Formula; Space group; Method; Average nearest-neighbor distance around Pt (CN = 6) [Å]; Average nearest-neighbor distance around Ni (CN = 6) [Å]
NiPtTe10; C2/m; r²SCAN; 2.721; 2.632